Q: What does r²SCAN+rVV10 with HSE06 band edges give for a Sb atom occupying a Zn lattice site (SbZn) in tetragonal ordered Mg0.5Zn0.5Se (P-4m2) (an ordered alloy, in the growth that favours it most, with chemical potentials relative to the elements of 0 eV for Sb and -1.18 eV for Zn) (remark: not checked against measurements)?
A: The formation energy ΔEf with the Fermi level at the center of the bandgap is 1.33 eV.